First-principles data

Calculations on rhombohedral Ag$_2$ZrTeO$_6$ (space group R3) with DFT (PBEsol) (remark: doubtful) yield a direction-averaged optical dielectric constant of 5.732 and a mean long-wavelength refractive index of 2.394. Calculations on RbGe (space group P-62m) with DFT (PBEsol) (remark: doubtful) yield a direction-averaged optical dielectric constant of 5.061 and a mean long-wavelength refractive index of 2.250. With DFT (PBEsol), we obtain for K2HSeI (space group P21/m) a direction-averaged optical dielectric constant of 3.118 and a mean long-wavelength refractive index of 1.766. Calculations on rhombohedral CdTe (cadmium telluride) (space group R3m) with DFT (PBEsol) (remark: doubtful) yield a direction-averaged optical dielectric constant of 8.844 and a mean long-wavelength refractive index of 2.974. In experiments on CdTe (phase not stated), the refractive index is 2.6593 (at 6000 nm, 80 K). In experiments on CdTe (zincblende, F-43m), the electronic permittivity is 7.1 (300 K). Calculations on orthorhombic Rb$_2$PdP$_2$ (space group Cmcm) with r2SCAN meta-GGA yield a direction-averaged optical dielectric constant of 6.306 and a mean long-wavelength refractive index of 2.511. Calculations on trigonal Ba$_2$SrAl$_2$MoO$_9$ (space group P$\bar{3}$m1) with DFT (PBEsol) yield a direction-averaged optical dielectric constant of 5.169 and a mean long-wavelength refractive index of 2.274. With r2SCAN meta-GGA, we obtain for monoclinic Mg$_2$Bi$_2$O$_7$ (space group C2/m) (remark: doubtful: two programs disagree under PBEsol) a direction-averaged optical dielectric constant of 4.982 and a mean long-wavelength refractive index of 2.232. Calculations on monoclinic PbCd$_4$TeSe$_4$ (space group Cm) with r2SCAN meta-GGA yield a direction-averaged optical dielectric constant of 6.831 and a mean long-wavelength refractive index of 2.614.